Simulation summary

MACE-MPA-0 (machine-learned potential) predicts that PdRuF6 [P312] has a bulk modulus of 42 GPa.
PBEsol predicts that Ni4ZrHf2Ge2Si2 [Immm, no. 71] has a bulk modulus of 181 GPa.
PBEsol predicts that infinite-layer NiGdO2 has a bulk modulus of 179 GPa.
AM05 predicts that ordered Mg0.5Cd0.5Te [P-4m2, no. 115] has a bulk modulus of 37 GPa.
MACE-MPA-0 (machine-learned potential) gives the potassium titanium lead oxide KTi2PbO6 [C2/c, no. 15] a bulk modulus of 59 GPa.
r2SCAN predicts that Zr2AgNi3In2 intermetallic [P-4m2, no. 115] has a bulk modulus of 141 GPa.
EAM (force field) gives Pt3Cu5 intermetallic [Cmmm, no. 65] a bulk modulus of 169 GPa.
PBEsol predicts that CoPt2Pd intermetallic [P4/mmm, no. 123] has a bulk modulus of 249 GPa.
Stillinger-Weber (force field) predicts that Cd4Zn3S6Se [R3m] has a bulk modulus of 74 GPa.
PET-MAD-S 1.6 (machine-learned potential) predicts that the cesium silver gold sulfide Cs2AgAuS2 [P-6m2, no. 187] has a bulk modulus of 35 GPa.
MACE-MPA-0 (machine-learned potential) gives Ni7Au2 intermetallic [P-62m, no. 189] a bulk modulus of 155 GPa.
rVV10 predicts that Ge2SbTe2Se [Pm, no. 6] has a bulk modulus of 24 GPa.
PBEsol predicts that FeB-type HfSi [Pnma] has a bulk modulus of 162 GPa.
r2SCAN gives ScRh intermetallic [P4/mmm, no. 123] a bulk modulus of 150 GPa.
PET-OMat-S (machine-learned potential) predicts that ordered ZnSe0.5Te0.5 [Cm, no. 8] has a bulk modulus of 47 GPa.
MACE-MPA-0 (machine-learned potential) gives Ta3Ag2 intermetallic [I4/mmm, no. 139] a bulk modulus of 120 GPa.
r2SCAN+rVV10 predicts that C18H19Br2FeN6O3S2 [Cc] (remark: doubtful: the run may have ended in a false, metastable or unconverged electronic or spin state) has a bulk modulus of 13 GPa.
PBEsol gives Hf2Zr4FeSn2 [Amm2] a bulk modulus of 120 GPa.
r2SCAN gives Cu [Fm-3m] a bulk modulus of 163 GPa. In the lab, Cu (Fm-3m) shows a bulk modulus of 140 GPa (cold-drawn).
PET-OMat-S (machine-learned potential) predicts that Nb2Ni intermetallic [Fmmm, no. 69] (lattice fixed to that of Nb2Pd) has a bulk modulus of 122 GPa.
PET-OMat-S (machine-learned potential) gives BaSrMg5Cu5 intermetallic [Pmmm, no. 47] a bulk modulus of 42 GPa.
PBEsol predicts that Hf8Ru3Pt [P4/mmm] has a bulk modulus of 163 GPa.
MACE-MPA-0 (machine-learned potential) predicts that the lead nickel platinum oxide PbNiPt2O6 [Cmmm, no. 65] has a bulk modulus of 154 GPa.
PET-OMAD-S (machine-learned potential) gives Ag3NaC4N4S4 [P1, no. 1] a bulk modulus of 21 GPa.
MACE-MPA-0 (machine-learned potential) predicts that CrNb4 intermetallic [I4/m, no. 87] has a bulk modulus of 193 GPa.
rev-vdW-DF2 predicts that the ruthenium sulfide RuS2 [P6_3/mmc, no. 194] has a bulk modulus of 56 GPa.
MACE-MPA-0 (machine-learned potential) predicts that the strontium ruthenium sulfide Sr3Ru2S7 [I4/mmm, no. 139] has a bulk modulus of 65 GPa.
PBEsol gives Lu3In5 intermetallic [Cmmm, no. 65] (lattice fixed to that of Sc3In5) a bulk modulus of 90 GPa.
PBEsol+D3 predicts that SrGeF [R-3m] has a bulk modulus of 62 GPa.
r2SCAN predicts that the tantalum germanide TaGe2 [I4/mmm, no. 139] has a bulk modulus of 161 GPa.
MACE-MPA-0 (machine-learned potential) predicts that Ti5Te6Se2 [C2/m, no. 12] has a bulk modulus of 41 GPa.
r2SCAN gives the strontium lanthanum niobium oxide Sr2LaNbO6 [C2/m, no. 12] a bulk modulus of 133 GPa.